Computed values

Task: estimate the r2SCAN with HSE06 band edges result for tungsten at an interstitial site (W_i) in cubic AlP (in the growth that favours it most, with chemical potentials relative to the elements of 0 eV for W) (remark: a lower state may be missing; the defect may not keep this charge in a larger cell; not checked against measurements).
Answer: formation energy with Fermi level at valence band top (charge -1) 6.98 eV

Task: estimate the r2SCAN with HSE06 band edges result for lanthanum on the carbon site (LaC) in 3C-CSi (#216) (in the growth that favours it most, with chemical potentials relative to the elements of -1.03 eV for La and -0.01 eV for C) (remark: not converged with the cell's size; an unsure finite-size correction; not checked against measurements).
Answer: formation energy with Fermi level at valence band top (charge +4) 7.60 eV, formation energy with Fermi level at valence band top (charge +3) 8.06 eV, formation energy with Fermi level at valence band top (charge +2) 9.07 eV and formation energy with Fermi level in mid gap 11.30 eV